Compound; Symmetry; System; Theory; Result
Ta2Ti; I4/mmm; on the lattice of TiV2; AM05; "density of states within about 0.2 eV of the Fermi level 1.480 states/eV per atom; mean Fermi velocity 4.293 10⁵ m/s"
Bi3Sb2S; P-3m1; -; HSEsol; density of states within about 0.2 eV of the Fermi level 0.528 states/eV per atom